Within HISS, the (1 1 0) surface plane of AlNiRuNb (space group No. 216) (10.7 Å film) is found to have a work function Φ of 4.42 eV.